First-principles data

Task: estimate the HSE06 result for a H_{i} center in Lu6Ge4O17 in P2/c.
Answer: transition level above valence band (+1/-1) 3.85 eV and transition level below conduction band (+1/-1) 1.52 eV

Task: estimate the r²SCAN+rVV10 with HSE06 band edges result for Nb on W's site in WOBr4 in I4 (remark: further charges may be stable).
Answer: transition level above valence band (0/-1) 0.92 eV and transition level below conduction band (0/-1) 0.89 eV

Task: estimate the HSE06 result for a Ta_{i} center in CaTa2O21P6 in C2/m (remark: further charges may be stable).
Answer: transition level above valence band (+2/+1) 4.38 eV and transition level below conduction band (+2/+1) 0.44 eV

Q: What does r²SCAN+rVV10 with HSE06 band edges give for a Fe_{La} center in AgLaSrSe2S in Cmcm?
A: The transition level above valence band (+1/0) is 0.36 eV, the transition level below conduction band (+1/0) is 1.95 eV, the transition level above valence band (0/-1) is 1.17 eV, the transition level below conduction band (0/-1) is 1.14 eV, the transition level above valence band (-1/-2) is 2.25 eV and the transition level below conduction band (-1/-2) is 0.06 eV.

Task: estimate the HSE06 result for a Sb_{Se} center in Ge4Se9 in Pca2_1 (site 4a: 0.15 0.34 0.48).
Answer: transition level above valence band (+1/0) 0.89 eV, transition level below conduction band (+1/0) 1.47 eV, transition level above valence band (0/-1) 1.73 eV and transition level below conduction band (0/-1) 0.62 eV

Q: What does HSE06 give for a Zr_{Sc} center in ScLu3O6 in R-3 (Wyckoff position 3b at (0, 0, 0.5))?
A: The transition level above valence band (+1/0) is 5.27 eV, the transition level below conduction band (+1/0) is 0.68 eV, the transition level above valence band (0/-1) is 5.42 eV and the transition level below conduction band (0/-1) is 0.53 eV.

Q: What does DD-RSH-CAM give for a V_{F} center in Sr3B6O11F2 in P2_1 (site 2a: 0.34 0.44 0.9) (remark: further charges may be stable)?
A: The transition level above valence band (+1/0) is 6.84 eV, the transition level below conduction band (+1/0) is 2.98 eV, the transition level above valence band (0/-1) is 8.20 eV and the transition level below conduction band (0/-1) is 1.62 eV.

Task: estimate the r²SCAN with HSE06 band edges result for a V_{Sb} center in half-Heusler RuTaSb (remark: further charges may be stable).
Answer: transition level above valence band (+1/0) 0.77 eV, transition level below conduction band (+1/0) 0.52 eV, transition level above valence band (0/-1) 0.88 eV, transition level below conduction band (0/-1) 0.41 eV, transition level above valence band (-1/-2) 1.02 eV and transition level below conduction band (-1/-2) 0.27 eV

Task: estimate the HSE06 result for an In_{Cd} center in Cd5OS4 in I-4m2 (reduced coordinates (0, 0, 0.22), position 4e).
Answer: transition level above valence band (+1/0) 1.72 eV and transition level below conduction band (+1/0) 0.02 eV

Q: What does HSE06 give for a V_{N} center in Ca3AsN in Pnma (remark: further charges may be stable)?
A: The transition level above valence band (+2/+1) is 0.81 eV, the transition level below conduction band (+2/+1) is 0.89 eV, the transition level above valence band (+1/0) is 1.70 eV and the transition level below conduction band (+1/0) is 0.00 eV.

Q: What does DD-RSH-CAM give for a S_{Zn} center in ZnP2S6 in C2/c?
A: The transition level above valence band (+4/0) is 0.27 eV, the transition level below conduction band (+4/0) is 3.32 eV, the transition level above valence band (0/-1) is 2.27 eV, the transition level below conduction band (0/-1) is 1.32 eV, the transition level above valence band (-1/-2) is 2.66 eV and the transition level below conduction band (-1/-2) is 0.94 eV.

Task: estimate the r2SCAN result for a Na_{Mg}-V_{Mg} pair in magnesium monoxide.
Answer: transition level above valence band (+1/0) -0.08 eV, transition level above valence band (0/-1) 0.22 eV, transition level above valence band (-1/-2) 0.70 eV and transition level above valence band (-2/-3) 1.24 eV

Q: What does r²SCAN with HSE06 band edges give for Ca on Y's site in YMgInS4 in Imma (remark: further charges may be stable)?
A: The transition level above valence band (0/-1) is 0.47 eV and the transition level below conduction band (0/-1) is 1.25 eV.

Q: What does HSE06 give for N on O's site in Li3NbO4 in P2/c (site 4g at 0.27 0.39 0.5) (remark: further charges may be stable)?
A: The transition level above valence band (+3/+2) is 1.60 eV, the transition level below conduction band (+3/+2) is 3.88 eV, the transition level above valence band (+2/-1) is 1.80 eV and the transition level below conduction band (+2/-1) is 3.67 eV.

Task: estimate the r²SCAN with HSE06 band edges result for a H_{i} center in Hf2Y2O5Se2 in I4/mmm.
Answer: transition level above valence band (+1/-1) 1.09 eV and transition level below conduction band (+1/-1) 2.01 eV

Q: What does r2SCAN give for a Mg_{In}-Zr_{In} pair in bixbyite diindium trioxide in Ia-3?
A: The transition level above valence band (+1/0) is -0.06 eV.

Q: What does HSE06 give for a N_{O} center in alpha-anhydrous magnesium sulfate (Wyckoff position 8g (0.23, 0.46, 0.25)) (remark: further charges may be stable)?
A: The transition level above valence band (0/-1) is 3.01 eV and the transition level below conduction band (0/-1) is 4.78 eV.

Q: What does r²SCAN with HSE06 band edges give for a H_{i} center in TbSF in P4/nmm (remark: 4f levels left out)?
A: The transition level above valence band (+1/0) is 2.15 eV and the transition level below conduction band (+1/0) is 0.02 eV.

Q: What does r²SCAN with HSE06 band edges give for Zr on Lu's site in Lu3Ga5O12 in Ia-3d (remark: further charges may be stable)?
A: The transition level above valence band (+1/0) is 4.45 eV and the transition level below conduction band (+1/0) is 0.75 eV.

Q: What does r²SCAN+rVV10 with HSE06 band edges give for a Ti_{Nb} center in VNbCu6Te8 in P-42m?
A: The transition level above valence band (0/-1) is 0.07 eV and the transition level below conduction band (0/-1) is 1.29 eV.

Q: What does HSE06 give for a V_{Si} center in open-framework elemental silicon (Si24) (at (0, 0.03, 0.09), Wyckoff 8f) (remark: In silicon so small a cell misses the pairing of the vacancy's bonds, so +1 comes out stable, which it isn't, and in r2SCAN the levels were 0.4 eV off)?
A: The transition level above valence band (0/-1) is 0.75 eV and the transition level below conduction band (0/-1) is 0.29 eV.

Task: estimate the DD-RSH-CAM result for interstitial H in In7AlP8 in F-43m.
Answer: transition level above valence band (+1/-1) 1.27 eV and transition level below conduction band (+1/-1) 0.47 eV

Task: estimate the r²SCAN with HSE06 band edges result for a Se_{i} center in Sc2SeS2 in Immm (remark: further charges may be stable).
Answer: transition level above valence band (-1/-2) 2.04 eV and transition level below conduction band (-1/-2) 0.09 eV

Task: estimate the HSE06 result for a Mg_{Y} center in Sc3YSe6 in P2_1/m.
Answer: transition level above valence band (0/-1) 0.03 eV and transition level below conduction band (0/-1) 1.14 eV

Q: What does HSE06 give for a Sc_{i} center in InScS2 in R-3m?
A: The transition level above valence band (+3/+1) is 0.33 eV and the transition level below conduction band (+3/+1) is 0.51 eV.

Task: estimate the r²SCAN with HSE06 band edges result for a N_{O} center in cubic tin(IV) oxide in Pa-3 (remark: further charges may be stable).
Answer: transition level above valence band (+3/+1) 1.17 eV, transition level below conduction band (+3/+1) 1.40 eV, transition level above valence band (+1/0) 1.76 eV and transition level below conduction band (+1/0) 0.81 eV

Task: estimate the HSE06 result for an Y_{Al} center in α-aluminum(III) oxide (remark: at or just beyond a band edge in HSE06).
Answer: transition level above valence band (0/-1) 8.36 eV and transition level below conduction band (0/-1) -0.26 eV

Q: What does r²SCAN+rVV10 with HSE06 band edges give for a Te_{Zn} center in Zn2TeSe in Cm (site 2a: 0.24 0 0.75)?
A: The transition level above valence band (-1/-2) is 1.68 eV and the transition level below conduction band (-1/-2) is 0.42 eV.

Q: What does r²SCAN with HSE06 band edges give for Al on N's site in ScAlN2 in Pmc21 (site 2a at 0 0.18 0.56) (remark: further charges may be stable)?
A: The transition level above valence band (+4/+3) is 1.69 eV, the transition level below conduction band (+4/+3) is 2.54 eV, the transition level above valence band (+3/+2) is 2.38 eV, the transition level below conduction band (+3/+2) is 1.85 eV, the transition level above valence band (+2/0) is 2.95 eV and the transition level below conduction band (+2/0) is 1.27 eV.

Task: estimate the r²SCAN with HSE06 band edges result for a V_{N} center in ZrBaN2 in P4/nmm (2c position, (x, y, z) = (0.25, 0.25, 0.68)) (remark: further charges may be stable).
Answer: transition level above valence band (+2/+1) 1.18 eV, transition level below conduction band (+2/+1) 0.89 eV and transition level below conduction band (+1/0) 0.00 eV

Q: What does r2SCAN give for a W_{Hf}-Y_{Zr} pair in hafnium zirconate in Pc (ordered alloy structure) (remark: some electrons of W_Hf–Y_Zr(-4) may be the host's own)?
A: The transition level above valence band (-3/-4) is 4.33 eV.

Task: estimate the HSE06 result for an Ag_{i} center in IGZO in R3m.
Answer: transition level above valence band (+3/+2) 0.08 eV, transition level below conduction band (+3/+2) 2.95 eV, transition level above valence band (+2/+1) 0.61 eV, transition level below conduction band (+2/+1) 2.42 eV, transition level above valence band (+1/0) 3.00 eV and transition level below conduction band (+1/0) 0.03 eV